First-principles data

formula; symmetry; system; theory; volume [Å³/atom]
MgCdGe2P3As; P1; -; HISS; 22.5
Zr2CrAu; Fm-3m; -; PET-OMat-S (machine-learned potential); 18.6
CdGeAs2; C2; -; PET-MAD-S 1.6 (machine-learned potential); 25.4
Y2Se3; Fddd; -; r2SCAN meta-GGA; 29.1
Ga5AlNP5; Cm; -; GFN1-xTB (tight binding); 20.8
NbTiCN; R3m; at a pressure of 7.5 GPa; HSE06 hybrid DFT; 10.0
W5Mo; P4/mmm; -; PET-MAD-S 1.6 (machine-learned potential); 15.9
Co2Al2Si; P-3m1; -; MACE-MPA-0 (machine-learned potential); 13.0